w-ZnO with 8.33% Y and 4.17% compensating vacancies on the cation sublattice, zero external stress, random alloy modelled by one Zn₄₂Y₄O₄₈ SQS, no domain walls by DFT (LDA) (remark: not checked against measurements; functionals disagree widely) => piezoelectric stress coefficient e33 1.13 C/m2
wurtzite GaN co-doped with Ca (12.5% of cation sites) and Ti (12.5% of cation sites), zero external stress, random alloy modelled by one Ga₃₆Ca₆Ti₆N₄₈ SQS, no domain walls by DFT-PBEsol (remark: not checked against measurements) => piezoelectric stress coefficient e33 1.13 C/m2, piezoelectric stress coefficient e31 -0.37 C/m2, piezoelectric stress coefficient e15 -0.26 C/m2, effective e31 of a clamped film -0.83 C/m2
wurtzite Al0.67Sc0.33N with Be on 2.08% of the cation sites and O on 2.08% of the anion sites, stress-free, one quasi-random Al31Sc16BeN47O cell, single domain by DFT-HSE06 (remark: not checked against measurements) => piezoelectric stress coefficient e33 2.57 C/m2, piezoelectric stress coefficient e31 -0.69 C/m2, piezoelectric stress coefficient e15 -0.22 C/m2, effective e31 of a clamped film -2.32 C/m2
polar orthorhombic Hf₀.₅Zr₀.₅O₂ (space group 29) with cation-site Ca at 3.12% and compensating O vacancies on 1.56% of the O sublattice, (001)-oriented film, ε = -2% (biaxial), one Zr₁₆Hf₁₅CaO₆₃ special quasirandom structure, monodomain, x1 along the long cell axis, x3 along P referenced to fluorite by DFT-r2SCAN (remark: not checked against measurements; functionals disagree widely) => piezoelectric stress coefficient e33 -0.58 C/m2
wurtzite Al0.75Sc0.25N with Y on 12.5% of the cation sites, stress-free, one quasi-random Al30Sc12Y6N48 cell, single domain by DFT-r2SCAN (remark: not checked against measurements) => piezoelectric stress coefficient e33 2.49 C/m2, piezoelectric stress coefficient e31 -0.74 C/m2, piezoelectric stress coefficient e15 -0.27 C/m2, effective e31 of a clamped film -2.26 C/m2
wurtzite ZnO with 50% Mg on the cation sublattice, (0001) film, ε_xx = ε_yy = -1%, single SQS cell (Zn₂₄Mg₂₄O₄₈), single ferroelectric domain by DFT-PBEsol (remark: not checked against measurements) => piezoelectric stress coefficient e33 1.31 C/m2, piezoelectric stress coefficient e31 -0.68 C/m2, piezoelectric stress coefficient e15 -0.50 C/m2, effective e31 of a clamped film -1.35 C/m2
wurtzite ZnO with 16.7% Mg on the cation sublattice, (0001) film, ε_xx = ε_yy = 0%, single SQS cell (Zn₄₀Mg₈O₄₈), single ferroelectric domain by r2SCAN+rVV10 (remark: not checked against measurements) => piezoelectric stress coefficient e33 1.37 C/m2, piezoelectric stress coefficient e31 -0.66 C/m2, piezoelectric stress coefficient e15 -0.51 C/m2, effective e31 of a clamped film -1.41 C/m2
wurtzite AlN with 8.33% In on the cation sublattice, (0001) film, ε_xx = ε_yy = -3%, single SQS cell (Al₄₄In₄N₄₈), single ferroelectric domain by DFT-r2SCAN (remark: not checked against measurements) => piezoelectric stress coefficient e33 0.93 C/m2, piezoelectric stress coefficient e31 -0.75 C/m2, piezoelectric stress coefficient e15 -0.53 C/m2, effective e31 of a clamped film -0.98 C/m2
polar orthorhombic Hf₀.₅Zr₀.₅O₂ (space group 29) with cation-site Sr at 3.12% and compensating O vacancies on 1.56% of the O sublattice, (001)-oriented film, ε = +1% (biaxial), one Zr₁₆Hf₁₅SrO₆₃ special quasirandom structure, monodomain, x1 along the long cell axis, x3 along P referenced to fluorite by r2SCAN+rVV10 (remark: not checked against measurements) => piezoelectric stress coefficient e33 -1.77 C/m2, piezoelectric stress coefficient e31 -2.01 C/m2, piezoelectric stress coefficient e32 -1.81 C/m2, piezoelectric stress coefficient e15 -0.37 C/m2, piezoelectric stress coefficient e24 0.53 C/m2
Hf₀.₅Zr₀.₅O₂ in the polar orthorhombic (Pca2₁) phase with anion-site N (9.38%) and compensating vacancies on 4.69% of the O sites, zero stress, single Hf₁₆Zr₁₆O₅₅N₆ SQS, single domain, axis 1 ∥ long axis, axis 3 ∥ P (fluorite reference) by r2SCAN+rVV10 (remark: not checked against measurements; a more distorted form of the stress-free polar phase is lower) => piezoelectric stress coefficient e33 -0.79 C/m2, piezoelectric stress coefficient e31 -0.36 C/m2, piezoelectric stress coefficient e32 -0.92 C/m2, piezoelectric stress coefficient e15 0.03 C/m2, piezoelectric stress coefficient e24 0.60 C/m2
wurtzite ZnO, (0001) film at +3% biaxial strain, single domain by DFT-PBEsol (remark: not checked against measurements) => piezoelectric stress coefficient e33 1.71 C/m2, piezoelectric stress coefficient e31 -0.37 C/m2, piezoelectric stress coefficient e15 -0.39 C/m2, effective e31 of a clamped film -1.42 C/m2
Ca-substituted polar orthorhombic ZrO₂ with Ca on 3.12% of cation sites, having compensating vacancies on 1.56% and uncompensated vacancies on 3.12% of its O sites, zero stress, single Zr₃₁CaO₆₁ SQS, single domain, axis 1 ∥ long axis, axis 3 ∥ P (fluorite reference) by DFT-PBEsol (remark: not checked against measurements) => piezoelectric stress coefficient e33 -1.78 C/m2, piezoelectric stress coefficient e31 -0.94 C/m2, piezoelectric stress coefficient e32 -1.62 C/m2, piezoelectric stress coefficient e15 -0.12 C/m2, piezoelectric stress coefficient e24 0.72 C/m2